DFT results

Compound & Space group & Case & Method & Remark & Result \\
\hline
IrSi & Pnma & Ca on Ir's site, rich limits set by the pure elements or spontaneous vacancies, ignoring other compounds & optB86b-vdW on r²SCAN geometries & not checked against measurements & defect formation energy of dissolved Ca, Ir-rich chemical potentials, bulk Ca reference 1.48 eV; defect formation energy of dissolved Ca, Si-rich chemical potentials, bulk Ca reference 0.19 eV \\
B1 magnesium oxide & - & hafnium substituting for magnesium (HfMg), charge 0, spin 1, about C2h symmetry, nucleus: O with 5 Mg at 2.03 to 2.18 Å and 1 Hf at 2.21 Å, 2.21 Å from the atom with the most spin, mean of 2 alike & PBEsol on HSE06 geometries & another electronic state than HSE06's; not a gapped ground state in this method & isotropic hyperfine parameter a for ¹⁷O -19.5 MHz; A$_{dip}$(¹⁷O) (A∥ = A$_{iso}$ + 2A_dip) -0.82 MHz; e²qQ/h for ¹⁷O 0.16 MHz; spin density integrated over the atom's Voronoi cell 0.065 electrons \\
nickel & Fm-3m, #225 & vacancy-assisted diffusion of substitutional gold on nickel sites, path: the lowest for long-range travel & GGA-PBEsol & the same calculation in RPBE missed its lab check & lowest principal value of the migration dipole tensor, P$_{saddle}$ − ⟨P$_{ground}$⟩ with the ground state averaged over its orientations (positive when it dilates the lattice) -2.0 eV; middle principal value of the elastic dipole difference between the transition state and the orientational average of the ground state, positive for expansion 0.5 eV; largest eigenvalue of ΔP$_{ij}$ = P$_{ij}$(saddle) − ⟨P$_{ij}$(ground state)⟩ averaged over orientations (positive for lattice expansion) 8.6 eV \\
aqueous reaction in which F⁻ breaks the Ge-Ge bond of the Ge model cluster GeH$_2$(GeH$_3$)-GeH$_3$ & - & 1 further explicit water, etchant at 1 mol/L, an alternative to the lowest path found, direct path with no adduct & LC-ωPBE-D3(BJ)/SMD//B3LYP-D4 & this method missed its lab check; rough, as a constrained structure stands in for a saddle; with so few waters the barrier may be far off; ωB97M-V's barriers for Ge and SiGe are far above those from measured etch rates & Gibbs free energy barrier at 25 °C (largest rise from the reactants or any preceding minimum) 138.3 kJ mol⁻¹ \\
bare GaAs (110) substrate & - & F atom (bonded to Ga of the surface) of reacted ClF3 (split into Cl (on As), F (on As) and 2 × F (on Ga)), coverage 0.74 per nm² & r²SCAN on r²SCAN+rVV10 geometries & other products may be lower & Bader charge on F in the ground state -0.75 e; F Bader charge (core-hole state, incl. hole charge) -0.02 e; change in adsorbate Bader electron population from the ground state to the core-hole state (overestimates electron transfer) 0.20 \\
vacancy of Mo beside O on Te's site in free-standing monolayer 2H-MoTe2 & - & - & rev-vdW-DF2 & - & stable defect charge q (E$_F$ = midgap) 0.00 e \\
borophosphosilicate glass with three B and two P to 14 Si (modelled as Si28B6P4O75) & - & reaction P-O + HBr → P-Br + H-O of one molecule with one P-O bond, at one 1.58 Å bond picked as typical, with the attacked P bonded to 4 O, and the leaving O to 1 B and 1 P at an angle of 140° to the bond & rev-vdW-DF2 on r²SCAN+rVV10 geometries & not checked against measurements; the glass is a bond-switching model & initial-state energy (molecule next to the bond) referenced to the free gas and the bare glass -0.30 eV \\
amorphous Ga-Zn-O with Ga:Zn = 1:1 & - & O atom (bonded to 2 Ga and 1 Zn at 1.81 to 1.98 Å), defect-free, quenched sample 3 & r²SCAN & such values missed their lab check; a learned potential made the glass & NQCC C_Q for ¹⁷O 5.14 MHz; EFG tensor asymmetry 0.57 \\
bond scission of adsorbed SiBr(CH$_3$)$_2$ that gives Si(CH$_3$)$_2$* and Br* on tungsten (110) & - & - & rev-vdW-DF2 & - & transition-state Si–Br bond length for the bond being broken 2.98 angstrom; imaginary frequency of the transition state (magnitude, rigid slab) 76 cm-1; Bader charge on the adsorbate in the transition state (net) -0.51 e; ZPE correction to the forward barrier -0.01 eV \\
a single Sn adatom at a B step (with a triangular microfacet) of Au(111) & - & - & transition-state theory on RPBE with r²SCAN+rVV10's prefactor & the same calculation in r2SCAN+rVV10 missed its lab check on barriers & jump rate per path parallel to the step at its foot, 25 °C 2.4e+08 s⁻¹; jump rate per path parallel to the step at its foot, 100 °C 1.4e+09 s⁻¹; jump rate per path parallel to the step at its foot, 250 °C 1e+10 s⁻¹; jump rate per path parallel to the step at its foot, 400 °C 3.1e+10 s⁻¹ \\
amorphous SiO$_2$ (OSiMe3: 2.1 nm⁻², OH: 2.1 nm⁻²) & - & F atom (bonded to Hf; one of 4 alike) of intact adsorbed HfF4, coverage 0.69 per nm² & r²SCAN+rVV10 & one small patch, and a learned potential made the glass; the surface is metastable, as it has a lower form & d_F-Hf 1.97 angstrom; vertical position with respect to the top non-H surface atom prior to adsorption -2.9 angstrom \\
amorphous In-Ga-O with In:Ga = 1:1 & - & In atom (bonded to 5 O; 3.99 Å from the defect) at interstitial H (charge -1; as H on metal; nearest metals Ga at 1.5 Å, In at 2.0 Å, In at 2.8 Å, Ga at 3.1 Å and In at 3.5 Å) & HSE06 on r²SCAN geometries & such values missed their lab check, which had only other elements; a learned potential made the glass; usually not the lowest form at this charge & C_Q(¹¹⁵In) 166 MHz \\